Computed values

DFT-HSE06 predicts that cubic BeCd3Te4 [P-43m] has a computed minimum direct band gap of 2.03 eV.
DFT-r2SCAN gives monoclinic LaB2N3 [Cm] a volume per atom of 11.4 Å^3/atom.
DFT-r2SCAN gives monoclinic AuAsSe [Cm] a ΔHf of -0.02 eV atom⁻¹.
DFT-PBEsol gives cubic Ni2TiLi [Fm-3m] a magnetic moment per atom of 0.00 μB/atom.
DFT-r2SCAN predicts that tetragonal W2KO6 [P4/mmm] has an energy above the convex hull of competing phases of 35 meV atom⁻¹ and a DOS at EF of 0.15 per eV per atom.
r2SCAN, averaged at 300 K gives orthorhombic ZrK2O3 [Cmcm] an average effective mass of holes of 2.21 m_e.
DFT-r2SCAN predicts that rhombohedral Zn4KP3 [R-3m] has a ΔHf of -0.41 eV atom⁻¹.
r2SCAN+rVV10 gives orthorhombic Rb2Te2 [Pbam] a magnetic moment per atom of 0.00 μB/atom.
r2SCAN+rVV10 gives Ge4As3P5 [Cm] an electron density-of-states effective mass of 1.88 m_e, a smallest principal value of the conduction-band effective mass tensor of 0.17 m_e, an electron effective mass in the heaviest direction of 2.41 m_e, a splitting between the lowest and next conduction bands at the conduction band minimum of 0.25 eV, a hole density-of-states effective mass of 1.49 m_e and a hole effective mass in the lightest direction of 0.60 m_e.
DFT-r2SCAN gives LaLuCo4 [F-43m] a volume per atom of 15.6 Å^3/atom.
r2SCAN+rVV10 predicts that orthorhombic Cu3Te2Se [Pmmn] has a computed band gap Eg of 0.00 eV.
DFT-r2SCAN predicts that tetragonal Al3Ru2 [I4/mmm] has a computed band gap Eg of 0.00 eV.